ZnNi₂V₂O₈ in Cmce; r2SCAN+rVV10; ΔHf -2.07 eV per atom
ZnGaAlSe₃Te in P1; PET-OMAD-S (machine-learned potential); ΔHf -0.61 eV per atom
Li₂YSbTe₃Se in Pm; DFT-PBEsol; total (electronic + ionic) dielectric constant 32.4
Rb₂MnCl₄Br₂ in I4/mmm; PET-OMat-S (machine-learned potential); lowest ω_opt(Γ) (< 0 if imaginary) 24.17 1/cm
SrCa₃Sn₂O₈ in Pm; DFT-r2SCAN; calculated electronic band gap 3.40 eV
Nb₂Ru in I4/mcm, keeping the Nb₂Fe lattice; DFT-HSE06; electronic DOS in a window of about ±0.2 eV centered on the Fermi energy 0.692 states/eV per atom
YNiB2 in Amm2, at 4 GPa; HISS (remark: without LO-TO splitting); top zone-centre optical mode 1083 1/cm
NaRhS₂ in P-3m1, +1% [11-20] uniaxial strain; DFT-HSE06; calculated lowest direct band-gap energy E_dir 2.265 eV
MgZn₄Te₃Se₂ in P1; DFT-r2SCAN; density 5.087 g/cc; average distance from each atom to its closest neighbor 2.536 Å; cell parameter a 6.002 Å; b-axis lattice constant 7.324 Å; unit cell dimension c 7.353 Å; average distance d_avg from Se to the 4 nearest atoms 2.495 Å
Ga₃AlAsSb₃ in Cm; DFT-HSE06; calculated lowest direct band-gap energy E_dir 0.755 eV
titanium(II) sulfide (TiS) in P-6m2, shear strain of +1.5% between the [1-100] and [0001] directions; DFT-PBEsol; lowest ω_opt(Γ) (< 0 if imaginary) 341.2 1/cm
LaY₂Tl₃Se₆ in C2/m; SevenNet-l3i5 (machine-learned potential); bulk modulus 38 GPa
ZrAgCuSn in F-43m; DFT-HSE06; ΔHf -0.07 eV per atom
CaAgLaGa in F-43m; PET-OMat-S (machine-learned potential) (remark: without LO-TO splitting); top zone-centre optical mode 164 1/cm
MgZn₃Se₂Te₂ in P3m1, ε_biax = -1.2% in the (0001) plane; DFT-HSE06; mean atomic volume 26.6 Å³/atom
In3GaSe3S in Cm, at 4 GPa; r2SCAN+D3(BJ); mean atomic volume 24.9 Å³/atom